DFT-HSE06 run on ZnZr3 (Pmm2) finished: mean Fermi velocity = 2.381 10⁵ m/s
DFT-PBEsol run on Li2TiTeO6 (Fm-3m) finished: refractive index at 193 nm = 1.665, extinction coefficient at 193 nm = 0.646, long-wavelength refractive index (mean over directions) = 2.235, birefringence (extraordinary less ordinary index) = 0.000
DFT-PBEsol run on Ta2WMoN4 (Amm2) (remark: without LO-TO splitting) finished: top optical phonon = 612 cm⁻¹
DFT-PBEsol run on ordered Ga0.5Al0.5P (Pmm2) (remark: without LO-TO splitting) finished: top optical phonon = 448 cm⁻¹
PBEsol+SOC run on K4CuP2S8 (P-1) finished: net moment = 0.07 μB per atom
DFT-r2SCAN run on TiAgAl6 (P4/mmm), in the unit cell of TiCuAl6 finished: density of states within about 0.2 eV of the Fermi level = 0.525 states/eV per atom
DFT-PBEsol run on CsSnTeS2 (P1) (remark: doubtful) finished: static permittivity = 10.8
optB86b-vdW run on InMoO4F (C2/m), uniaxial [001] strain of -1.5% finished: calculated smallest direct gap = 4.029 eV
DFT-PBEsol run on BaZn2GeAl (I4mm) finished: bulk modulus = 58 GPa
PBEsol+D3 run on K3Na6As2P (Immm), biaxial ε∥ = -1.5%, (010) plane finished: calculated smallest direct gap = 0.664 eV
DFT-r2SCAN run on BaSrLa2Se6 (Cm) (remark: without LO-TO splitting) finished: top optical phonon = 208 cm⁻¹
DFT-HSE06 run on NbPd2Al (P4/mmm), at 2 GPa finished: lowest optical phonon at the zone centre (negative if imaginary) = 116.8 cm⁻¹